First-principles data

We ran HSE06 on a neutral Li interstitial in trigonal W2NbTaS8 in P3m1, #156 (vs. pure elements, 36 atoms/cell) (remark: doubtful: it includes the strain energy of another functional's geometry) and found that its ΔE_f is -1.06 eV.
When a Sc substitutional on Ca in tetragonal Sn4Pd3IrCa2 in P-4m2, #115 (1 out of 8) is calculated with PBEsol, the average DOS within approximately ±0.4 eV of the Fermi level is 0.470 states/eV per atom.
We ran r2SCAN on a (110)-oriented surface of tetragonal Zn8Rh in I4/mmm, #139 (11.5 Å thick) and found that its WF is 4.34 eV.
We ran MS0 on the (001) surface of PdAu2Al6 in Immm (19.0 Å film) (remark: doubtful: it includes the strain energy of another functional's geometry) and found that its surface energy is 1.37 J m-2.